DFT results

1. Al$_{2}$O$_{3}$ (amorphous, 7.2 surface OH per nm²), reacted XeF2 (split into Xe (with no bond to the surface) and 2 × F (on Al)), adsorbate coverage of 0.90 per nm²: r2SCAN on r2SCAN+rVV10 geometries (remark: one small patch, and a learned potential made the glass; the surface is metastable, as it has a lower form; other products may be lower) shift of the vacuum level by the adsorbate (relative to the adsorbate-free surface) 0.13 eV